DFT results

Crystal & Symmetry & Case & Method & Remark & Result \\
\hline
Li4UO5 & #87 & substitutional Co impurity at the U site (CoU) & r2SCAN with HSE06 band edges & further charges may be stable & number of unpaired electrons (q = +1) 4; number of unpaired electrons (q = -1) 4; number of unpaired electrons (q = -2) 3; number of unpaired electrons (q = -3) 2 \\
(0 0 1) Ag2Ga2TeSe3 surface & #5 & Se termination above Ga, from the bulk band edges & r2SCAN+rVV10 & - & ionization potential (IP) 5.63 eV \\